First-principles data

## cubic AgFe$_{4}$Nb in F$\bar{4}$3m
r2SCAN results
ε′(633 nm): -0.56
imaginary relative permittivity (2nk) at 633 nm: 26

## Ge2SeS3 in Cm
r²SCAN+rVV10 shifted to the HSE06 gap results
refractive index extrapolated to infinite wavelength: 2.25
electronic dielectric constant: 5.08
index of refraction n for 589 nm light: 2.36
optical anisotropy Δn in the long-wavelength limit: 0.320
birefringence Δn at 589 nm: 0.355
Abbe value: 16

## BaBi in C2/m
r²SCAN+rVV10 results
formation enthalpy: -1.0 eV per atom

## orthorhombic BCsNa$_{2}$O$_{11}$P$_{2}$Y$_{2}$ in Cmcm
HSE06 results
calculated minimum direct energy gap: 6.76 eV
calculated electronic band gap E$_{g}$ with SOC included: 6.75 eV

## tetragonal Ba$_{3}$MnS$_{5}$ in I4/mcm
r²SCAN+rVV10 results
hole effective mass in the ab plane: 5.0 mₑ
m*$_{h}$,∥c: 0.94 mₑ

## orthorhombic Ba$_{3}$Pd$_{3}$Sn in Cmcm
r2SCAN results
maximum ρλ over the transport axes: 53.0 ×10⁻¹⁶ Ω m²

## Cs2NiCrS4 in Fddd
r²SCAN+rVV10 results
EFG tensor eigenvalue V$_{zz}$ for Cs: 2.16 ×10²¹ V/m²
(V$_{xx}$ − V$_{yy}$)/V$_{zz}$ at the Cs site: 0.92
magnitude of the Cs quadrupole coupling constant: 0.179 MHz
highest Cs NQR frequency: 0.035 MHz
EFG tensor eigenvalue V$_{zz}$ for Ni: -1.67 ×10²¹ V/m²
(V$_{xx}$ − V$_{yy}$)/V$_{zz}$ at the Ni site: 0.56

## O$_{7}$Ru$_{2}$Y$_{2}$ pyrochlore
HSE06 results
calculated minimum direct energy gap: 1.79 eV

## tetragonal NbRu$_{3}$Ta$_{4}$ in P4/mmm
r2SCAN results
mean imaginary part of the interband dielectric function from 800 to 2500 nm: 41

## monoclinic K$_{2}$Se$_{6}$U$_{2}$Zr in C2/m
HSE06 results
calculated minimum direct energy gap: 0.47 eV

## AuTc(PO4)2 in P-1
r2SCAN results
calculated minimum direct energy gap: 0.82 eV
calculated electronic band gap E$_{g}$ with SOC included: 0.73 eV

## cubic Fe$_{3}$Ga$_{2}$La$_{5}$ in I2$_{1}$3
r2SCAN results
average Bader volume of La: 25.9 Å³
average Bader volume of Fe: 22.0 Å³
average Bader volume of Ga: 24.0 Å³

## hexagonal Hf$_{6}$RhTe$_{2}$ in P$\bar{6}$2m
r2SCAN results
unscreened free-carrier plasma energy ħω_p: 3.48 eV
unscreened plasma energy (minimum over polarisation directions): 1.62 eV
lowest plasmon energy: 18.47 eV
plasmonic quality factor −ε$_{1}$/ε$_{2}$ at 633 nm: 0.06
fraction of incident sunlight absorbed by an opaque specimen: 43 %
visible light transmission (VLT) through a 10 nm film: 22 %

## triclinic CoCrIr$_{3}$ in P$\bar{1}$
r2SCAN results
unsigned on-site spin magnetic moment (Cr, w/ SOC): 2.26 μB
unsigned on-site spin magnetic moment (Co, w/ SOC): 1.87 μB

## tetragonal La$_{2}$NiP$_{3}$Rh$_{4}$ in P$\bar{4}$m2
r2SCAN results
modulus of rigidity: 58.9 GPa
modulus of elasticity: 157 GPa
Poisson's coefficient ν: 0.34
mass per unit volume: 8.30 g/cc
modulus of hydrostatic compression: 160 GPa
A^U: 0.19

## monoclinic CuLaO$_{3}$ in P2$_{1}$/c
r2SCAN results
electron effective mass along [10$\bar{1}$]: 9.0 mₑ
electron effective mass m$_{e}$* at 17° to [101]: 12 mₑ
b-axis electron effective mass: 12 mₑ

## tetragonal Ag$_{4}$LaMg$_{8}$ in I4/mmm
r2SCAN results
La 5d orbital occupancy per atom: 3.1
occupied La 5d band center relative to the Fermi level: -1.24 eV
La 4f orbital occupancy per atom: 0.1
occupied La 4f band center relative to the Fermi level: -1.11 eV
Ag 4d orbital occupancy per atom: 9.9
occupied Ag 4d band center relative to the Fermi level: -5.18 eV

## CrNb2Te4 in C2/m
r2SCAN results
density of states at the Fermi energy: 0.30 per eV per atom

## trigonal Br$_{6}$KNpSr in P$\bar{3}$1c
r²SCAN+U results
net magnetization: 0.4 μB/atom

## tetragonal CrMoW$_{4}$ in P4/mmm
r2SCAN results
modulus of rigidity: 143 GPa
modulus of elasticity: 370 GPa
Poisson's coefficient ν: 0.30
mass per unit volume: 16.1 g/cc
modulus of hydrostatic compression: 302 GPa
A^U: 0.10

## CaRuGe3 in I4mm
r2SCAN results
unscreened free-carrier plasma energy ħω_p: 4.25 eV
unscreened plasma energy (minimum over polarisation directions): 4.01 eV
lowest plasmon energy: 16.74 eV
plasmonic quality factor −ε$_{1}$/ε$_{2}$ at 633 nm: 0.39
fraction of incident sunlight absorbed by an opaque specimen: 40 %
visible light transmission (VLT) through a 10 nm film: 29 %

## cubic HfP$_{4}$Sr$_{4}$ in P$\bar{4}$3n
r²SCAN+rVV10 results
mean Bader charge on strontium atoms: 1.44 e
mean Bader charge on hafnium atoms: 1.64 e
mean Bader charge on phosphorus atoms: -1.85 e

## CaCuSiO4·H2O in P21/c
HSE06 results
maximum absolute site-projected moment within Cu spheres: 0.74 μB

## tetragonal Ga$_{2}$MnZr$_{2}$ in P4/mbm
r2SCAN results
magnitude of the Mn quadrupole coupling constant: 22.2 MHz
highest Mn NQR frequency: 6.63 MHz
EFG tensor eigenvalue V$_{zz}$ for Ga: -3.51 ×10²¹ V/m²
(V$_{xx}$ − V$_{yy}$)/V$_{zz}$ at the Ga site: 0.67
magnitude of the Ga quadrupole coupling constant: 14.5 MHz
highest Ga NQR frequency: 7.78 MHz

## monoclinic C$_{5}$H$_{5}$BrCuN$_{3}$O$_{2}$ in P2$_{1}$/c
r²SCAN+rVV10 results
bulk-to-shear modulus ratio: 2.93
longitudinal sound velocity: 3.18 km/s
v$_{t}$: 1.54 km/s
average sound speed v$_{avg}$: 1.73 km/s
characteristic Debye temperature Θ: 232 K
minimum lattice thermal conductivity: 0.70 W/(m·K)

## HgScBr3 in R-3
r²SCAN+rVV10 results
minimum Sc–Br interatomic distance: 2.64 Å
minimum Hg–Br interatomic distance: 3.74 Å

## tetragonal CdCl$_{2}$Cs$_{2}$F$_{2}$ in I4/mmm
r²SCAN+rVV10 results
valence-band separation E$_{v1}$ − E$_{v2}$: 0.01 eV

## hexagonal Al$_{3}$IrPd$_{2}$Y$_{3}$ in P$\bar{6}$2m
r2SCAN results
minimum Ir–Al interatomic distance: 2.63 Å
minimum Pd–Al interatomic distance: 2.78 Å
minimum Y–Ir interatomic distance: 2.89 Å

## monoclinic Au$_{2}$Ga$_{4}$Sr$_{3}$ in C2/m
r2SCAN results
density of states at the Fermi energy: 0.46 per eV per atom

## orthorhombic InSnTi$_{6}$ in Amm2
r2SCAN results
Sn 5s orbital occupancy per atom: 1.4
occupied Sn 5s band center relative to the Fermi level: -8.21 eV
Sn 5p orbital occupancy per atom: 3.3
occupied Sn 5p band center relative to the Fermi level: -3.01 eV

## monoclinic Mn$_{7}$Ru$_{6}$ in C2
r2SCAN results
formation enthalpy: 0.1 eV per atom

## Rb4Np3S10 in I4/mmm
r²SCAN+rVV10 results
occupied S 3p band center relative to the Fermi level: -2.12 eV